DFT results

When one impact of a neutral 5 eV O atom on rearranged form of amorphous Si3N4 with NH2 and NH (incident along the normal, aimed at a point 0.1 Å from the highest Si atom, on a line that passes 0.60 Å from H 0.7 Å above the top and 0.66 Å from N at the top, slab at 0 K, at the moment of the greatest force on the projectile) is calculated with r2SCAN (remark: not checked against measurements; one trajectory, not a mean; a learned potential made the glass), the potential energy with respect to the substrate at rest and the projectile at infinite separation is 2.07 eV.

When one impact of a neutral 35 eV Ar atom on surface obtained by adding 13.5 F atoms per nm² to pristine Si(100) with tilted dimers in p(2×2) order (along the normal, aimed 0.1 Å from the highest Si atom, closest distance of the line 1.30 Å to F 0.8 Å above the top and 1.50 Å to F 0.6 Å above the top, with the slab at 0 K, when the force on the projectile is greatest) is calculated with RPBE on r²SCAN geometries (remark: not checked against measurements; one trajectory, not a mean), the potential energy with respect to the substrate at rest and the projectile at infinite separation is 18.66 eV.

When one impact of a neutral 50 eV Ar atom on α-quartz SiO₂(0001) with 9.7 geminal silanols per nm² after substituting F for 9.7 OH per nm² (impinging along the normal, aimed 0.1 Å from the highest Si, with the line 0.91 Å from an F atom 1.3 Å over the top and 0.10 Å from an Si atom in the top level, surface at 0 K, at maximum projectile force) is calculated with PBEsol on r²SCAN geometries (remark: not checked against measurements; one trajectory, not a mean), the potential energy with respect to the substrate at rest and the projectile at infinite separation is 14.29 eV.

We ran RPBE on r²SCAN geometries on one impact of a neutral 8 eV He atom on bare W(100) surface (impacting along the normal, in-plane distances 1.87 Å from the uppermost W and 0.60 Å from an W 1.5 Å below the top, at 0 K, when the force on the projectile peaks) (remark: not checked against measurements; one trajectory, not a mean) and found that its potential energy with respect to the substrate at rest and the projectile at infinite separation is 7.10 eV.